Simulation summary

Crystal & Symmetry & Case & Method & Remark & Result \\
\hline
MgZn2Te3 & I-4m2 & (100) surface, 6.5 Å film & MS0 & - & electron affinity 3.39 eV \\
tetragonal zircon BiVO4 & I41/amd & Si substituting for Bi, 1 in 6 & r²SCAN & - & substitution energy -0.66 eV \\
RhPt$_{2}$B & Pmmn & (100)-oriented surface, film 4.2 angstroms in thickness & HSE06 & - & theoretical band gap 0.00 eV \\
LiH$_{2}$N & C2/c & two-dimensional (2D) nanosheet, 1-layer & LDA & - & mean electron mass 0.66 electron masses \\
Pd6S & P-31c & - & HISS & - & density of states within about 0.4 eV of the Fermi level 0.317 states/eV per atom \\
Ga$_{3}$Al$_{2}$BAs$_{6}$ & C2 & silicon on the boron site, 25% Si substitution & r²SCAN & - & lattice constant a 5.572 Å; lattice constant b 16.63 Å; lattice constant c 5.572 Å; mean distance from the doped site to its 4 nearest neighbours 2.393 Å; change in volume per atom 1.997 % \\
SnGe & P63mc & (10-10) surface, 7.5 Å film, hydrogen-capped & PBEsol & - & theoretical smallest direct gap 0.798 eV \\
RhPd & - & film, in (0001) orientation,, t$_{film}$ ≈ 9 Å, surface ∥ parent {0001}_hex, Ni replacing the outermost Pd & LDA & - & net moment 0.38 μB per atom \\
Y2Se3 & C2/m & neutral Y vacancy (site 2 of 3), 30-atom cell, Se-rich & PET-OMat-S+D3(BJ) (machine-learned potential) & - & defect formation energy 3.03 eV \\
BaSr$_{4}$Ca$_{4}$ & I4/mmm & lanthanum on the strontium site, 1 in every 12 substituted & HSE06 & - & density of states within about 0.4 eV of the Fermi level 1.032 states/eV per atom \\
TaMoS2Se2 & Pmc21 & sheet, 2 layers & r²SCAN+D3(BJ) & - & mean distance to the nearest neighbour 2.463 Å; height between the outermost atoms 9.767 Å; mean spacing of the layers 6.351 Å \\
hexagonal perovskite barium nickelate & - & selenium on the nickel site, 1 in every 6 substituted & r²SCAN & - & net spin moment of the cell 2 μB; largest spin moment on one atom 0.802 μB \\
PdNi3Se6 & R3 & neutral Ni vacancy (site 3 of 3), 30-atom cell & r²SCAN & - & density of states within about 0.4 eV of the Fermi level 0.556 states/eV per atom \\
AgCu$_{2}$ & P$\bar{3}$m1 & (11$\bar{2}$0)-oriented surface, film 6.7 angstroms in thickness & rev-vdW-DF2 & doubtful: it includes the strain energy of another functional's geometry & surface energy 1.34 J/m² \\
GeSb$_{4}$S$_{7}$ & P2$_{1}$/m & silver on the germanium site, 1 in every 4 substituted & HSE06 & - & theoretical widest gap near the Fermi level 1.577 eV; theoretical gap between filled and empty levels 0.000 eV \\
Ti$_{4}$MnCo & P2/m & - & r²SCAN & - & volume 14.2 Å³ per atom \\